Computed values

Within PET-OMat-S+D3(BJ) (machine-learned potential), Ag substituting for Mn (next to 4 Co and 4 Mn) in Mn2CoAl [F-43m] (1 in 16) is found to have a substitutional energy of 2.38 eV. Within r²SCAN+rVV10, the Ga_Pt defect in Ba1 Cu1 Pt1 [P-6m2, No. 187] (substitution level 1/8) (remark: doubtful) is found to have a substitutional energy of 0.68 eV. Na substituting for K in RbKMg2H6 [P4/mmm] (1 in 4) was studied in PBEsol, where its substitutional energy equals 0.49 eV. Y substituting for Hf (next to 3 S and 3 Se) in Hf4S4SeTe3 [P3m1] (1 in 12) was studied in rVV10, where its substitutional energy equals -0.73 eV. Within PBEsol, the N_B defect in B1 Ir4 Mg2 Sc2 [I4/mmm, No. 139] (substitution level 1/4) is found to have a substitutional energy of 1.35 eV. Within r²SCAN, C substituting for N (site 3 of 7) in YSc5InN7 [Cm] (1 in 28) is found to have a substitutional energy of 3.93 eV. The Se_Te defect (site 1 of 2) in S3 Sn2 Te1 [P1, No. 1] (substitution level 1/4) was studied in HSE06+D3(BJ), where its substitutional energy equals -0.63 eV. Within SevenNet-l3i5+D3(BJ) (machine-learned potential), the As_S defect in CuAu-ordered CuInS2 (substitution level 1/16) is found to have a substitutional energy of 1.31 eV.